Simulation summary

- melt-quenched amorphous InGaZnO$_{4}$ (quench rate 3 K/ps), O atom (bonded to 2 In, 1 Ga and 1 Zn at 1.86 to 2.42 Å), quenched structure 3, no defects: HSE06 on r2SCAN geometries (remark: such values missed their lab check; a learned potential made the glass) ¹⁷O quadrupolar coupling constant C_Q 5.46 MHz